Computed values

rev-vdW-DF2 run on CH₂ on Al-terminated Ni₂Al₃(101̄1) finished: shortest interfacial C–Al bond, adsorbate C to surface Al = 2.01 Å, C–H bond length in the adsorbate = 1.10 Å
rev-vdW-DF2 run on the reaction N2H4* + I* → NH2NH* + HI* on Mo(110) precovered with 5.3 I per nm², 1.12 nm² cell (remark: this method missed its lab check on clean surfaces' barriers; the layer rearranges into a higher form than its reference, and a lower one may exist; the barrier may be too high, as the path starts above the reactants' lowest state) finished: activation barrier from reactants adsorbed at infinite separation = 1.73 eV
HSE06 run on carbon in Fd3̄m, H–Mg complex (Hᵢ–Mg_{C}), charge +1, spin 1, about C3v symmetry, nucleus: Mg with 1 H at 1.58 Å and 10 C at 1.82 to 2.59 Å, part of the defect, 1.82 Å from the atom with the most spin (remark: the isotropic part lacks core polarization) finished: smallest-magnitude principal value of the ²⁵Mg hyperfine tensor = 13.4 MHz, principal value of A(²⁵Mg) with the second-largest magnitude = 13.4 MHz, largest-magnitude principal value of the ²⁵Mg hyperfine tensor = 23.3 MHz
r2SCAN+rVV10 run on single selenium atom on a pristine suspended single-layer 1H-WS₂ membrane (remark: barely checked against measurements) finished: E_ads at the preferred site (vs. isolated atom, > 0 if bound) = 1.35 eV
harmonic transition-state theory on optB88-vdW//rev-vdW-DF2 run on the reaction Si2H6* → SiH3SiH2* + H* on Ni-terminated δ-Ni2Si(100) (axes b < a < c) precovered with 2.9 CH2CHCH2 per nm², 1.05 nm² cell (remark: the same calculation in rev-vdW-DF2 missed its lab check on clean surfaces' barriers; the layer rearranges into a higher form than its reference, and a lower one may exist; an adsorbate has partly split) finished: common logarithm of the rate constant of the back reaction in s⁻¹ per site, at 300 °C and unit coverages = 11.0
rev-vdW-DF2//r2SCAN+rVV10 run on non-passivated silicon(111)-(2×2) bearing adatoms and rest atoms, etch step CH3F(g) → CH3 (on 1 Si) + F (on 1 Si) (CH3F breaking its C-F bond), 1.54 nm² surface cell (remark: not checked against measurements) finished: intrinsic activation energy (relative to the adsorbed reactant) = 0.61 eV, energy of the transition state relative to the isolated reactants = 0.35 eV, reverse barrier = 3.94 eV, maximum energy climb along the reaction path, from any state to a later one = 0.61 eV
HSE06 run on MgO in Fm-3m, B on Mg's site next to a vacancy of O, charge +2, spin 1/2, about Cs symmetry, nucleus: B with 3 O at 1.40 Å and 3 Mg at 2.44 to 2.45 Å, part of the defect, 4.87 Å from the atom with the most spin (remark: in a test radical the isotropic part was over 25% off the all-electron value) finished: isotropic ¹¹B hyperfine coupling constant = -1.48 MHz, b(¹¹B) (A∥ = a + 2b) = 0.70 MHz
rev-vdW-DF2 run on hydroxylated alpha-Al₂O₃ (0001) carrying 15.3 × 10¹⁴ bridging OH/cm², band of the antisymmetric Al-C stretch of CH3 bonded to Al (the lower in wavenumber of 2 such; 2 modes per cell) at the reacting site after the step O-SiMe3* + Al2Me6 → O-Al2Me5* + SiMe4 (earlier: SiMe3(NMe2) binds at O-H and loses NMe2 as HNMe2), cell area 1.4 nm² (remark: the product may have lower forms) finished: mean length of the bonds involved in the stretch = 2.012 Å
optB88-vdW//rev-vdW-DF2 run on the reaction AlH3(N(CH3)3)* → AlH2(N(CH3)3)* + H* on Al-terminated Al3Ti(110) precovered with 7.1 CH3 per nm², 1.4 nm² cell (remark: the same calculation in rev-vdW-DF2 missed its lab check on clean surfaces' barriers; the layer has a lower arrangement that the search missed; the layer rearranges into a higher form than its reference, and a lower one may exist; the search may have missed a lower arrangement of the layer; the layer is metastable) finished: transition-state energy relative to the gas-phase reactant = -0.53 eV, change in transition-state energy from the clean surface, with both energies relative to the gas = 0.74 eV
B3LYP-D4/C-PCM run on the transition state in the aqueous cleavage of the Hf-N bond of Hf(OH)3-NH2 (a cluster model of the oxidised surface of a nitride of Hf) by water, 3 further explicit waters, in pure water, hydrolysis; at this point: Hf-N breaks finished: magnitude of the imaginary vibrational frequency = 201 cm^-1
r2SCAN on r2SCAN+rVV10 geometries run on bare, unpassivated (110) NiAl, C atom (bonded to 2 C and O) of intact adsorbed phenol, coverage 1.08 × 10¹⁴ cm⁻² finished: ground-state partial charge on C from Bader analysis = 0.30 e, net Bader charge of the core-ionized carbon atom, core-hole charge included = -0.72 e, screening electrons gained by the adsorbate with the core hole (Bader count, which overstates charge transfer) = 0.60
r2SCAN+rVV10 run on wurtzite Al₀.₆₇Sc₀.₃₃N co-doped with Ca (4.17% of cation sites) and Hf (4.17% of cation sites), fully relaxed, one Al₂₈Sc₁₆Hf₂Ca₂N₄₈ SQS, uniform switching through the layered hexagonal (P6_3/mmc) structure (remark: not checked against measurements) finished: ferroelectric switching barrier = 64.7 meV per formula unit, energy of the switched state relative to the initial state, with the dopant sites unchanged = 12.7 meV per formula unit, half of the polarisation reversal 2P_s along the c-axis = 103.3 μC/cm²
PBEsol at r2SCAN's lattice run on zinc-blende GaAs in F-43m, B on Ga's site next to Sn on Ga's site, charge +1, Cs symmetry, local vibrational mode: the 3rd highest of 3 finished: harmonic wavenumber for a supercell of 64 lattice sites with single-k-point sampling = 476 cm^-1
RPBE on rescaled rev-vdW-DF2 geometries run on inward diffusion of O at the ferromagnetic Co(0001) surface, the most weakly bound atom of an adsorbed layer of 4.2 O atoms/nm² (2 per cell), with the others left on the surface, from its most stable site up to 2.15 Å deep to that 2.15 to 4.3 Å deep (remark: not checked against measurements; a lower route may have been missed) finished: Ea (overall, without ZPE) = 1.38 eV
r²SCAN run on silicon carbide in P6₃mc, Ta on Si's site at the Si core of the basal 90° Shockley partial, 4H polytype, Burgers vector 1/3⟨1-100⟩, line along ⟨11-20⟩, glide plane (0001), core structure: glide set, with the double-period reconstruction, one defect per 12.3 Å of line (remark: this method missed its lab check in Si) finished: defect–dislocation binding energy for q = +1, positive for attraction = 0.98 eV, defect–dislocation binding energy for q = 0, positive for attraction = 1.55 eV
r²SCAN run on wurtzite AlN:Mg,Hf (25 cation% Mg, 25 cation% Hf, substituted as whole cation columns along c), Al₂₄Mg₁₂Hf₁₂N₄₈ cell at its equilibrium lattice parameters finished: longitudinal acoustic velocity along c (open circuit) = 6.93 km s⁻¹